According to PBE+D3(BJ), AgGaSSe (space group Pm) (-2.25% biaxial strain in the (010) plane, other dimensions held) has a shortest distance from Ag to its first shell of neighbours of 2.472 Å.